1. gaseous IrBr2⁻, triplet, anion of: iridium dibromide: ωB97X-D3(BJ) zero-point vibrational energy (ZPVE) 0.036 eV
2. gaseous MoCl4, name: molybdenum tetrachloride: ωB97X-D3(BJ) zero-point vibrational energy (ZPVE) 0.140 eV, lowest harmonic frequency 95 cm^-1, maximum harmonic vibrational wavenumber 452 cm^-1
3. gaseous Sb(OH)2⁺, singlet, cation of: dihydroxoantimony: ωB97X-D3(BJ) zero-point vibrational energy (ZPVE) 0.737 eV, lowest harmonic frequency 239 cm^-1, maximum harmonic vibrational wavenumber 3820 cm^-1
4. gaseous GeCl(NMe2)2, name: chlorobis(dimethylamido)germanium: ωB97X-D3(BJ) zero-point vibrational energy (ZPVE) 4.536 eV